Simulation summary

gas-phase electron-impact dissociative ionization CH2(SiH3)2 + e⁻ → SiH3⁺ + CH2SiH3 + 2e⁻, parent molecule: 1,3-disilapropane | PBE0-D3(BJ)//ωB97X-D3(BJ) (remark: not checked against measurements) | thermodynamic energy threshold E_thr at 0 K: 11.82 eV
gas-phase dissociative electron attachment e⁻ + BMe2(SMe) → BMe(SMe)⁻ + CH3 | r²SCAN-D4//ωB97X-D3(BJ) (remark: not checked against measurements) | thermodynamic energy threshold E_thr at 0 K: 3.69 eV